C2/c ferrous metasilicate clinopyroxene by r2SCAN+U -> shear modulus μ 40 GPa, Young modulus 103 GPa; vs lab value: FeSiO3 (ferrosilite, orthorhombic pyroxene): shear modulus = 52 GPa (298 K, isotropic average)